DFT results

At the PBEsol level, polar orthorhombic (Pca21) ZrO2 with Al on 6.25% of the cation sites, Sc on 6.25% of the cation sites and compensating vacancies on 3.12% of the O sites (stress-free, one quasi-random Zr28Al2Sc2O62 cell) (remark: not checked against measurements; a more distorted form of the stress-free polar phase is lower) shows a bulk modulus (Voigt–Reuss–Hill average) of 187 GPa and a G_H of 81 GPa.

According to r²SCAN+rVV10, substitutional K on the W site in 2H-tungsten(IV) sulfide in P63/mmc, No. 194 (remark: this charge state isn't settled) has a Bader charge of the K atom in charge state -1 of 0.63 e and a Bader charge of the K atom in charge state -3 of 0.60 e.

According to RPBE on PBEsol geometries, interstitial Cl at the 1/2⟨110⟩ 60° dislocation in Cu in Fm-3m (Burgers vector 1/2⟨110⟩, line along ⟨110⟩, glide plane (111), one defect per 7.6 Å of line) (remark: the same calculation in r2SCAN missed its lab check) has a defect–dislocation interaction energy, with attraction counted as positive of 1.87 eV.

At the optB88-vdW//rev-vdW-DF2 level, the reaction MoO2(NH2)Br2* → MoO2(NH2)Br* + Br* on Mo/N-terminated β-Mo2N(001) (remark: this method puts whole depositions too far uphill) shows a ΔE_rxn (species adsorbed separately) of -1.31 eV.

At the r2SCAN level, zinc blende GaN with Ca on 4.17% of the cation sites and Si on 4.17% of the cation sites (stress-free, one quasi-random Ga44Ca2Si2N48 cell) (remark: not checked against measurements) shows a relative energy with respect to the wurtzite phase of 28.8 meV per formula unit.

According to r²SCAN with HSE06 band edges, Rh on Si's site in 4H-SiC in P63mc (on the 2b site with 4 C neighbours at a mean 1.89 Å, in the growth that favours it most, with chemical potentials relative to the elements of -1.1 eV for Rh and -0.59 eV for Si) (remark: not checked against measurements) has a formation energy (charge +1, Fermi level at VBM) of 3.25 eV, a formation energy (charge 0, Fermi level at VBM) of 5.00 eV, a formation energy (charge -1, Fermi level at VBM) of 7.32 eV, a formation energy (charge -2, Fermi level at VBM) of 10.13 eV and a defect formation energy at mid-gap of 4.81 eV.

At the r²SCAN+rVV10//rev-vdW-DF2 level, the reaction Ru(C6H6)(chd)(g) + SiCl4(g) + H2(g) → RuSi(s) + 2 C6H6(g) + 4 HCl(g) (chd: 1,3-cyclohexadiene) (remark: this method missed its lab check, putting depositions too far uphill) shows a reaction energy without zero-point or thermal corrections of 0.94 eV, a reaction free energy ΔG(T = 200 °C, p_i = 1 bar for each gas) of -1.39 eV, a reaction free energy ΔG(T = 300 °C, p_i = 1 bar for each gas) of -1.83 eV and a reaction free energy ΔG(T = 400 °C, p_i = 1 bar for each gas) of -2.26 eV.

At the transition-state theory on r²SCAN+rVV10 level, the reaction MoCl5 → MoCl4* + Cl* at a full inhibitor layer of butanethiol (bound by BuSH → C4H9S* + H*; 0.8 per nm²) on clean, unfunctionalized surface of amorphous HfO2 (1.19 nm² cell, gas at 10 Pa) (remark: not checked against measurements; from a constrained structure, not a true saddle; its electronic state is in doubt; one patch of a glass that a learned potential made; with estimated vibrations) shows an Arrhenius activation energy referenced to the adsorbed state at 400 °C of 0.63 eV, a lg(A/s⁻¹) for the forward reaction of the adsorbed reactant, T = 400 °C of 13.2, a decadic logarithm of the rate coefficient in s⁻¹ for reaction out of the adsorbed state at 400 °C of 8.5, a log10 of the reverse rate constant in s⁻¹ at 400 °C of 6.1 and a log10 of the gross forward rate per site in s⁻¹ at 400 °C, not corrected for the reverse reaction of 4.1.

According to ωB97M-V/SMD//B3LYP-D4 with no outer waters, the ligand exchange reaction [Ga(H2O)6]³⁺ + C2H3O2⁻ → [Ga(C2H3O2)(H2O)5]²⁺ + H2O in water (ligand, in any protonation state: acetate) (remark: this method missed its lab check; the method's mean absolute error on like measurements is 8.1 log units) has a lg K for complex formation at 25 °C of 14.3 and a standard Gibbs energy of reaction (Δ_rG°) at 25 °C of -81.8 kJ/mol.

At the r2SCAN level, oxygen interstitial (O_i) in a-In-Ga-Zn-O with In:Ga:Zn = 1:1:2 (at a site where it rests at charge 0 as a peroxide ion, with O bonded to Zn at 1.96 Å, In at 2.16 Å, and O bonded to Zn at 2.00 Å, Zn at 2.25 Å, Fermi level at the conduction band minimum, against ½O2) (remark: a learned potential made the glass; not checked against measurements, and a related check on crystals missed; one site in one model) shows a formation energy in charge state 0 of 0.72 eV and a formation energy in charge state -2 of -0.58 eV.

According to r²SCAN on HSE06 geometries, substitutional Si on the Sn site in rutile tin(IV) oxide in P42/mnm, No. 136 (charge +1, spin 1/2, about C2v symmetry, nucleus: O with 1 Si at 1.82 Å and 2 Sn at 2.12 to 2.14 Å, 2.64 Å from the atom with the most spin, mean of 4 alike) (remark: in a test radical the isotropic part was over 25% off the all-electron value) has a ¹⁷O A_iso of -5.22 MHz and a ¹⁷O dipolar hyperfine coupling T (A∥ = a_iso + 2T) of -8.11 MHz.

At the ωB97M-V/SMD//B3LYP-D4 with no outer waters level, the aqueous equilibrium [Fe(H2O)6]³⁺ + CH3S⁻ ⇌ [Fe(CH3S)(H2O)5]²⁺ + H2O (ligand, in any protonation state: methanethiolate) (remark: this method missed its lab check; the method's mean absolute error on like measurements is 8.1 log units; a ligand is largely a radical, so the oxidation state is only formal) shows a lg K for complex formation at 25 °C of 28.6 and a standard Gibbs energy of reaction (Δ_rG°) at 25 °C of -163.3 kJ/mol.

At the r²SCAN ΔSCF on HSE06 geometries level, an O atom (bonded to 2 Si at 1.61 to 1.64 Å with an angle of 166°; 1.6 Å from the defect's centre; 0.3 Å into the amorphous SiO2 from the interface) at a Si dangling bond (backed by two Si and one O) (charge 0; spin moment 1 μB; 0.8 Å into the Si from the interface) in a stack of model structure 3 for the SiO2-on-Si(001) system (remark: atoms' shifts narrowly missed their lab check; one small model of the interface; the mean of any spin-split line) shows a ΔBE(O 1s) vs. the interior mean of defect-free amorphous SiO2 of -1.03 eV.

According to r²SCAN+rVV10, ZrCp(NMe2)3 adsorbed on hydroxylated wurtzite ZnO(10-10), with 3.0 terminal OH, 3.0 bridging OH and 3.0 H2O per nm² (coverage 0.75 per nm², intact) (remark: at best metastable, as a reacted form is lower in r2SCAN+rVV10) has a deformation energy of the surface of 1.16 eV, a deformation energy of the adsorbate of 1.29 eV, an E_int between the deformed adsorbate and surface of -3.55 eV and an E_c^nl contribution to E_ads of -0.87 eV.

At the r2SCAN level, an O vacancy with added H near the interface of amorphous HfO2 on amorphous InGaZnO4 (5.7 Å into the amorphous HfO2 from interface 1) (remark: one site in one model; one charge is only metastable; the passivant doesn't stay bonded at the defect; includes a wider rearrangement of the stack; the same calculation in HSE06 missed its lab check) shows a (+3/+1) charge transition level above the VBM of amorphous InGaZnO4 of 2.60 eV.

According to CCSD(T)//PBE0-D3(BJ), the gas-phase reaction BiH2(hmds) → BiH + SiMe3(NHSiMe3) (hmds: bis(trimethylsilyl)amido) (remark: not checked against measurements; the products need a change of spin) has an enthalpy of activation, ΔH‡, at T = 298 K for one step of 134.5 kJ/mol.